With hybrid DFT (HSE06), we obtain for tetragonal IrRhTaZn (space group I-4m2, tetragonal) a B_0 of 258 GPa. With DFT-PBEsol, we obtain for Cs2PtCl6 (space group Fm-3m) a B_0 of 12 GPa. With DFT-PBEsol, we obtain for VCuGa2 (space group P4/mmm) a B_0 of 152 GPa. With MACE-MPA-0 (machine-learned potential), we obtain for Hg2Zn2SeTe3 (space group P-4m2) a B_0 of 41 GPa. With hybrid DFT (HSE06), we obtain for HfTaNb (space group I4mm) a B_0 of 141 GPa. Calculations on tetragonal BaCaMo2N2 (space group P-4m2, tetragonal) with DFT-PBEsol yield a B_0 of 101 GPa. Calculations on monoclinic Cu2Ga2O3S (space group Cm, monoclinic) with SevenNet-0 (machine-learned potential) yield a B_0 of 85 GPa. Calculations on monoclinic ordered Ag2Te0.5Se0.5 (space group P21, monoclinic) with DFT-PBEsol yield a B_0 of 67 GPa. With DFT-PBEsol, we obtain for Rb5AuI4 (space group I4/mmm) a B_0 of 11 GPa. With hybrid DFT (HSE06), we obtain for cubic La3SSc (space group Pm-3m, cubic) a B_0 of 50 GPa. Calculations on YHSeS (space group Pm) with rVV10 yield a B_0 of 29 GPa. Calculations on TaPt (space group P4/mmm) with HISS yield a B_0 of 282 GPa. With DFT-PBEsol, we obtain for trigonal LiScTe2 (space group P3m1, trigonal) a B_0 of 34 GPa. Calculations on rhombohedral AlRh3Sr2 (space group R-3m, rhombohedral) with PET-OMat-S (machine-learned potential) yield a B_0 of 89 GPa. With DFT-PBEsol, we obtain for tetragonal AuCdCuGeTe4 (space group I-4, tetragonal) a B_0 of 53 GPa. Calculations on MoRu2Ni2 (space group I4mm) with hybrid DFT (HSE06) yield a B_0 of 281 GPa. Calculations on WMo5Al2 (space group P-4m2) with SevenNet-0 (machine-learned potential) yield a B_0 of 247 GPa. Calculations on tetragonal MoRh6Sn (space group P4/mmm, tetragonal) with DFT-PBEsol yield a B_0 of 264 GPa. With DFT-PBEsol, we obtain for hexagonal Cu2Ti (space group P6/mmm, hexagonal) a B_0 of 154 GPa. Calculations on monoclinic Br2I4Li2Te (space group C2, monoclinic) with rVV10 yield a B_0 of 16 GPa. Calculations on rhombohedral ordered OsSi0.75Ge0.25 (space group R3, rhombohedral) with PET-OMAD-S (machine-learned potential) yield a B_0 of 191 GPa. With DFT (r2SCAN), we obtain for trigonal Ba3SSe2 (space group P-3m1, trigonal) a B_0 of 41 GPa. Calculations on tetragonal ordered MgGe0.5Sn0.5 (space group I4/mmm, tetragonal) with DFT-PBEsol yield a B_0 of 55 GPa. Calculations on hexagonal In3O6Sc (space group P-6m2, hexagonal) with SevenNet-l3i5 (machine-learned potential) yield a B_0 of 144 GPa.